DFT results

H_fcc/Ru(0001) at θ_H = 1, C atom (in CH4, which has no bond to the surface; bonded to 4 H) of reacted AlMe2(OiPr) (split into C4H10AlO (on Ru) and CH4 (with H from the slab, with no bond to the surface)), coverage = 0.99/nm2 by RPBE ΔSCF on r²SCAN+rVV10 geometries (remark: its lab check passed, but had no case like this; other products may be lower; the hole is probably overscreened in this small cell) => BE(C 1s) relative to the Fermi edge with single-line experimental calibration 284.66 eV
W(110) (clean surface), C atom (bonded to 3 H and O) of intact adsorbed MeOH, coverage = 0.88/nm2 by r²SCAN ΔSCF on r²SCAN+rVV10 geometries (remark: its lab check passed, but had no case like this) => BE(C 1s) relative to the Fermi edge with single-line experimental calibration 286.58 eV
bare RuAl(110), C atom (bonded to 3 H and C) of intact adsorbed acetic acid, coverage 1.00 per nm² by RPBE ΔSCF on r²SCAN+rVV10 geometries (remark: its lab check passed, but had no case like this) => BE(C 1s) relative to the Fermi edge with single-line experimental calibration 285.10 eV
clean TiN(100), C atom (bonded to 3 H and N; one of 6 alike) of intact adsorbed SiH(NMe2)3, coverage = 0.86/nm2 by PBEsol ΔSCF on r²SCAN+rVV10 geometries (remark: its lab check passed, but had no case like this; the hole is probably overscreened in this small cell) => BE(C 1s) relative to the Fermi edge with single-line experimental calibration 286.44 eV
Cu(111) (clean surface), C atom (bonded to F and 2 C, and to Cu of the surface; one of 2 alike) of intact adsorbed hexafluorobutadiene, coverage = 1.14/nm2 by r²SCAN ΔSCF on r²SCAN+rVV10 geometries (remark: its lab check passed, but had no case like this) => BE(C 1s) relative to the Fermi edge with single-line experimental calibration 286.25 eV
amorphous InGaZnO4 with 6.9 OH per nm², C atom (bonded to 3 H and Al; one of 2 alike) of intact adsorbed AlMe2(OiPr), coverage 0.86 per nm² by PBEsol ΔSCF on r²SCAN+rVV10 geometries (remark: its lab check passed, but had no case like this; one small patch, and a learned potential made the glass; the surface is metastable, as it has a lower form; a bond of the surface opens) => C 1s BE (vs. E_vac of the adsorbate-free surface, one-point calibration to experiment) 288.13 eV
amorphous Al2O3 surface at a coverage of 7.2 F atoms per nm², C atom (bonded to 3 H and C; one of 2 alike) of intact adsorbed acetylacetone (enol), coverage = 0.90/nm2 by r²SCAN ΔSCF on r²SCAN+rVV10 geometries (remark: its lab check passed, but had no case like this; one small patch, and a learned potential made the glass; the surface is metastable, as it has a lower form) => C 1s BE (vs. E_vac of the adsorbate-free surface, one-point calibration to experiment) 291.59 eV
Rh(111) (clean surface), C atom (in C2H5; bonded to 2 H and C, and to Rh of the surface) of the adsorbed product of the step ZnEt2 → ZnEt* + Et*, coverage = 1.01/nm2 by PBEsol ΔSCF on r²SCAN+rVV10 geometries (remark: its lab check passed, but had no case like this; the product may have lower forms) => BE(C 1s) relative to the Fermi edge with single-line experimental calibration 283.05 eV
Mo(110), with half a layer of O in threefold hollows (2×1), C atom (bonded to 2 H and 2 C) of intact adsorbed EtCOOH, coverage 0.89 per nm² by PBEsol ΔSCF on r²SCAN+rVV10 geometries (remark: its lab check passed, but had no case like this) => BE(C 1s) relative to the Fermi edge with single-line experimental calibration 285.75 eV
hydroxylated monoclinic HfO2(-111), with 2.3 terminal OH and 2.3 bridging OH per nm², C atom (in C3H7Cl2Si; bonded to 3 H and C) of the adsorbed product of the step O-H* + Si(nPr)Cl3 → O-Si(nPr)Cl2* + HCl, coverage 0.76 per nm² by PBEsol ΔSCF on r²SCAN+rVV10 geometries (remark: its lab check passed, but had no case like this; the product may have lower forms) => C 1s BE (vs. E_vac of the adsorbate-free surface, one-point calibration to experiment) 289.47 eV
Si(100)-2×1 surface saturated with H–Si–Si–OH dimers, all oriented the same way within a row, C atom (in a molecule with no bond to the surface; bonded to 3 H and O) of intact adsorbed MeOH, coverage = 0.85/nm2 by PBEsol ΔSCF on r²SCAN+rVV10 geometries => C 1s BE (vs. E_vac of the adsorbate-free surface, one-point calibration to experiment) 290.78 eV
silanol-terminated SiO2 (α-cristobalite, (101) face) with 4.9 single ≡Si–OH sites per nm², C atom (in C7H11HfO2; bonded to 3 H and C) of the adsorbed product of the step O-Hf(MeCp)2(OMe)* + H2O → O-Hf(MeCp)(OH)(OMe)* + MeCpH (earlier: Hf(MeCp)2Me(OMe) binds at O-H and loses Me as CH4), coverage = 0.61/nm2 by HSE06 ΔSCF on r²SCAN+rVV10 geometries (remark: its lab check passed, but had no case like this; the product may have lower forms) => C 1s BE (vs. E_vac of the adsorbate-free surface, one-point calibration to experiment) 290.70 eV
gaseous tetrakis(dimethylamido)molybdenum (Mo(NMe2)4), C atom (bonded to 3 H and N; one of 8 alike), molecule in isolation by RPBE ΔSCF on r²SCAN+rVV10 geometries (remark: its lab check passed, but lacked some of these elements) => C 1s CEBE (vs. vacuum, calibrated to one measured line) 290.49 eV, C 1s BE shift from C with 4 bonded H neighbors in CH4 vapor -0.35 eV
bare NiAl(110), C atom (in C5CrO5; bonded to O and Cr; one of 4 alike) of reacted Cr(CO)6 (split into C5CrO5 (on Al and Ni) and CO (on Ni)), coverage 1.08 per nm² by RPBE ΔSCF on r²SCAN+rVV10 geometries (remark: its lab check passed, but had no case like this; other products may be lower) => BE(C 1s) relative to the Fermi edge with single-line experimental calibration 285.55 eV
gaseous bis(trimethylsilyl)tellurium (Te(SiMe3)2), C atom (bonded to 3 H and Si; one of 6 alike), isolated molecule by RPBE ΔSCF on r²SCAN+rVV10 geometries (remark: its lab check passed, but lacked some of these elements) => C 1s CEBE (vs. vacuum, calibrated to one measured line) 289.69 eV, C 1s BE shift from C with 4 bonded H neighbors in CH4 vapor -1.15 eV
gaseous tris(dimethylamido)gallium (Ga(NMe2)3), C atom (bonded to 3 H and N; one of 6 alike), molecule in isolation by r²SCAN ΔSCF on r²SCAN+rVV10 geometries (remark: its lab check passed, but lacked some of these elements) => C 1s CEBE (vs. vacuum, calibrated to one measured line) 291.04 eV, C 1s BE shift from C with 4 bonded H neighbors in CH4 vapor 0.20 eV, C 1s XPS shift due to initial-state effects, relative to C with 4 bonded H neighbors in CH4 vapor 0.97 eV, final-state relaxation contribution to the C 1s chemical shift from carbon bonded to 4 hydrogen atoms in the free CH4 molecule -0.77 eV